Simulation summary

Compound	Space group	System	Theory	Remark	Surface energy [J/m²]
(0 0 1) SrAl2ThO6 surface	P4/nbm, #125	-	r²SCAN	-	1.37
(10-12) Ti4AlC3 surface	P63/mmc, #194	-	r²SCAN	-	2.35
(1 1 1) Rh3Al surface	I4/mmm, #139	-	r²SCAN	-	2.21
(10-11) Zr2Fe3Ni surface	P63/mmc, #194	-	r²SCAN	-	2.37
(0 1 1) MoHg7As6P6O surface	P1, #1	-	r2SCAN+rVV10	perhaps lowered by a distortion	0.41
(0 0 1) Ni8Al2Si surface	P4/mmm, #123	-	r²SCAN	-	2.32
spinel LiTi2O4	Fd-3m	(311) surface	r²SCAN	-	1.27
PbLa7GaAl7O24	R3	(11-20) surface	r²SCAN	may be polar	1.47
(3 1 1) MoBe2 surface	Fd-3m, #227	-	r²SCAN	-	3.33
(1 1 -4) Na13Ta3W2Se20 surface	Cc, #9	-	r2SCAN+rVV10	-	0.28
ZnSn3O7	P2/m	(10-1) surface	r²SCAN	-	1.14
(1 0 0) TiFeRuSi surface	F-43m, #216	treated as non-magnetic	r²SCAN	-	3.21
(10-17) KGdO2 surface	R-3m, #166	-	r²SCAN	-	0.71
(0 0 1) CsSrRu2Rh2As4 surface	P-4m2, #115	-	r²SCAN	-	0.33
Zr2C	R-3m	(0001) surface	r2SCAN+rVV10	-	1.80
(1 1 1) NaBa2AlO4 surface	Cmc21, #36	-	r²SCAN	-	0.59
(1 1 2) Cd6ZnSb2Te4 surface	C2, #5	-	r2SCAN+rVV10	may be polar	0.47
MoO3	Cmcm	(011) surface	r²SCAN	-	0.26
(13-41) KBa7Bi3Te3 surface	R3, #146	-	r2SCAN+rVV10	-	0.62
(3 1 1) Pt21As8 surface	Fm-3m, #225	-	r2SCAN+rVV10	-	0.56
(2 1 1) Ag2PbZnS4 surface	I-4, #82	-	r2SCAN+rVV10	-	0.51
(10-11) NdAl3C3 surface	P63/mmc, #194	-	r²SCAN	-	1.71
Hf3SnO8	P2	(010) surface	r²SCAN	-	1.48
(3 5 2) tetragonal palladium sulfide surface	-	-	r²SCAN	may be polar	0.98
(1 1 0) antiperovskite La3PbC surface	-	-	r2SCAN+rVV10	perhaps lowered by a distortion	0.99
(1 1 -3) Li12Mg3Hf2Zr7N18 surface	Cm, #8	-	r²SCAN	-	1.71
(11-20) ZnAl6SiP8 surface	P3m1, #156	-	r²SCAN	-	0.96
(0 0 1) Be2Si2C3 surface	P42/nmc, #137	-	r²SCAN	-	1.74
(0 0 1) InSe2 surface	C2/m, #12	-	r2SCAN+rVV10	-	0.14
(10-13) Ho2ScHfRe6Ir2 surface	P3m1, #156	-	r²SCAN	-	2.62
KSnCl3 (potassium trichlorostannate)	Pna21, #33	(1 0 1) slab	r2SCAN+rVV10	-	0.22
(1 1 -3) GdCuCd7Zn7Te8Se8 surface	Cm, #8	-	r2SCAN+rVV10	-	0.44